DFT results

MACE-MPA-0 (machine-learned potential) run on NbWTi2C4 [R-3m], neutral W-on-Nb antisite, 32-atom cell, from the pure elements finished: formation energy = 0.86 eV
r2SCAN meta-GGA run on SnFe₂Ba₃O₉ [P4/mmm, tetragonal], Cr atom occupying a Fe lattice site, site fraction 1/4 finished: cell spin magnetic moment = 14 μB
DFT (PBEsol) run on CdCs₂GeTe₄ (100) surface [I4̄2m, tetragonal], 9.0 Å thin film finished: surface energy = 0.18 J m-2
DFT (PBEsol) run on Ga₄InP₄As (010) surface [Cm, monoclinic], 3.9 Å thin film finished: E_vac − E_CBM = 3.75 eV
HSE06 hybrid DFT run on Sn₂Pb₃S₅ [C2/m, monoclinic] finished: calculated largest eigenvalue gap in the neighborhood of the Fermi level = 0.329 eV, calculated HOMO-LUMO gap = 0.329 eV
DFT (PBEsol) run on AlGa₂Ta, (100) thin film, approximately 11 Å in thickness, {110}-oriented in the parent tetragonal frame, cadmium in place of the outermost aluminum finished: work function = 4.06 eV
PBEsol+DMFT run on TaWCr2 [P4/mmm], Hf substituting for Ta, 25% Hf finished: max. long-lived d moment (PM state) = 0.168 μB, largest instantaneous d-electron local moment = 1.873 μB
DFT (PBEsol) run on MgPt5Al2 [I4/mmm], (100) surface, 6.0 Å film finished: surface energy = 1.88 J m-2